Computed values

Q: What does DD-RSH-CAM + a hydrogenic model with r2SCAN's band mass give for a gallium dopant on a zinc site in MgZnO2 (Pmc21) (alloy with ordered site occupancies) (remark: the host's gap may be too wide; this method missed its lab check)?
A: The E(+1/0) - E_VBM is 5.65 eV and the E_CBM - E(+1/0) is 0.08 eV.

Q: What does B2GP-PLYP-D3(BJ)//ωB97X-D3(BJ) give for the gas-phase dissociative ionization e⁻ + LaEt2(NH2) → LaEt(NH2) + C2H5⁺ + 2 e⁻ (remark: not checked against measurements)?
A: The thermochemical onset at 0 K is 10.65 eV.

Task: estimate the binary-encounter-Bethe (BEB) theory on G0W0 levels//ωB97X-D3(BJ) result for gaseous SiFClBr (name: bromochlorofluorosilyl radical) (remark: not checked against measurements).
Answer: Maxwellian EII rate coefficient at kT_e = 2 eV 2.4e-16 m³/s, Maxwellian EII rate coefficient at kT_e = 3 eV 2.1e-15 m³/s, Maxwellian EII rate coefficient at kT_e = 5 eV 1.5e-14 m³/s and Maxwellian EII rate coefficient at kT_e = 10 eV 7.7e-14 m³/s

Q: What does DFT-r2SCAN give for TiAl (P4/mmm) (L1_0 phase, triaxial tension with equal principal stresses) (remark: run without spin, though a magnetic state lies lower at the highest stress)?
A: The deformation energy at mean linear strain ε_m = 0.8% is 3.5 meV atom⁻¹, the deformation energy at mean linear strain ε_m = 2% is 20.8 meV atom⁻¹, the deformation energy at mean linear strain ε_m = 4% is 78.4 meV atom⁻¹, the deformation energy at mean linear strain ε_m = 6% is 166.6 meV atom⁻¹, the deformation energy at mean linear strain ε_m = 8% is 279.9 meV atom⁻¹ and the deformation energy at mean linear strain ε_m = 10% is 413.6 meV atom⁻¹.

Q: What does DD-PBE0 on HSE06 geometries give for a tantalum dopant on a hafnium site in ferroelectric orthorhombic HfO2 (charge -1, spin 1, about C1 symmetry, nucleus: Ta with 7 O at 2.12 to 2.31 Å, part of the defect and with the most spin) (remark: transition-metal guests' couplings missed their lab check; much of the isotropic part may be the PAW potential's error; the PAW potential made test molecules' isotropic parts too large; the electron may be partly the host's own; the orbital term is left out, and may be large; the isotropic part lacks core polarization)?
A: The isotropic part a_iso of the ¹⁸¹Ta hyperfine tensor is -522 MHz.

Task: estimate the ωB97M-V//ωB97X-D3(BJ) result for the gas-phase dissociation V(NtBu)I3⁻ → V(NtBu)I2 + I⁻ (remark: not checked against measurements; far from the other functionals; the double hybrid and the other functionals disagree).
Answer: dissociation energy D_0 2.35 eV

Q: What does rev-vdW-DF2 give for subsurface interstitial H under the Al-terminated θ-CuAl2(001) surface (1.4 H atoms/nm², most stable site 2.15 to 5 Å deep) (remark: this method missed its lab check on pure metals)?
A: The dissociative absorption energy of gaseous H2 per H atom (negative for exothermic uptake) is 0.37 eV and the energy referenced to hydrogen adsorbed on the surface is 0.43 eV.

Task: estimate the PBE0-D3(BJ)//ωB97X-D3(BJ) result for the gas-phase dissociative ionization e⁻ + SbH2(NEt2) → SbH(NEt2) + H⁺ + 2 e⁻ (remark: not checked against measurements).
Answer: thermochemical onset at 0 K 16.15 eV